DFT results

When LiCa2IBr2ClF (P21/m) is calculated with r2SCAN+rVV10, the mass per unit volume is 3.53 g/cm^3, the formation energy ΔE_cp relative to the most competing phases is 98 meV per atom and the cohesive energy per atom is 4.04 eV per atom.

When Hf5RhGa2 (I4/mcm) is calculated with r2SCAN, the mass per unit volume is 12.14 g/cm^3, the formation energy ΔE_cp relative to the most competing phases is 80 meV per atom, the cohesive energy per atom is 5.87 eV per atom and the Fermi-level density of states is 0.72 per eV per atom.

We ran r2SCAN on Cu5Al (P-62m) and found that its mass per unit volume is 8.06 g/cm^3, its formation energy ΔE_cp relative to the most competing phases is -1 meV per atom, its cohesive energy per atom is 3.98 eV per atom and its Fermi-level density of states is 0.27 per eV per atom.

When Ni3Ti-type TiPt3 is calculated with r2SCAN, the mass per unit volume is 17.44 g/cm^3, the formation energy ΔE_cp relative to the most competing phases is -65 meV per atom, the cohesive energy per atom is 6.33 eV per atom and the Fermi-level density of states is 0.23 per eV per atom.

We ran r2SCAN+rVV10 on LaTa3W2MoS12 (P21/m) and found that its mass per unit volume is 6.34 g/cm^3 and its cohesive energy per atom is 5.93 eV per atom.

We ran r2SCAN on Zr5Al4 (P63/mcm) and found that its mass per unit volume is 5.24 g/cm^3, its formation energy ΔE_cp relative to the most competing phases is 64 meV per atom, its cohesive energy per atom is 5.21 eV per atom and its Fermi-level density of states is 0.68 per eV per atom.

We ran r2SCAN on Mg2Hf3N2 (R-3m) and found that its mass per unit volume is 8.94 g/cm^3, its formation energy ΔE_cp relative to the most competing phases is 81 meV per atom, its cohesive energy per atom is 5.65 eV per atom and its Fermi-level density of states is 0.50 per eV per atom.

We ran r2SCAN+rVV10 on Hg3TeS2 (Cc) and found that its mass per unit volume is 7.75 g/cm^3, its formation energy ΔE_cp relative to the most competing phases is 43 meV per atom and its cohesive energy per atom is 1.99 eV per atom.

We ran r2SCAN on Sc3Zr4Pd4 (I4/mmm) and found that its mass per unit volume is 7.11 g/cm^3, its formation energy ΔE_cp relative to the most competing phases is 42 meV per atom, its cohesive energy per atom is 5.25 eV per atom and its Fermi-level density of states is 0.68 per eV per atom.

We ran r2SCAN on NaMg6Hf6VB28 (P6/m) and found that its mass per unit volume is 6.45 g/cm^3, its cohesive energy per atom is 5.96 eV per atom and its Fermi-level density of states is 0.121 per eV per atom.

When Hf2C (Fd-3m) is calculated with r2SCAN, the mass per unit volume is 12.41 g/cm^3, the formation energy ΔE_cp relative to the most competing phases is 8 meV per atom, the cohesive energy per atom is 7.55 eV per atom and the Fermi-level density of states is 0.32 per eV per atom.

We ran r2SCAN on ZnZr4N5 (P2/m) and found that its mass per unit volume is 5.97 g/cm^3, its formation energy ΔE_cp relative to the most competing phases is 106 meV per atom, its cohesive energy per atom is 6.37 eV per atom and its Fermi-level density of states is 0.14 per eV per atom.